First-principles data

- reaction Ru(C6H6)* + O* → Ru* + cyclo[CH(O)CHCHCHCHCH]* on Ru(0001): rev-vdW-DF2 (remark: the saddle is only one stage's, and another may be higher; the barrier may be too low, as DFT didn't follow the whole path; DFT didn't follow the whole path) d$_{TS}$(Ru-C), breaking bond 2.71 angstrom, C-O bond length in the transition state (forming bond) 1.43 angstrom, modulus of the imaginary harmonic frequency of the transition structure on a rigid slab 66 cm-1, q$_{Bader}$(ads) at the TS -1.05 e, E$_{ZPE}$(TS) − E$_{ZPE}$(IS) -0.10 eV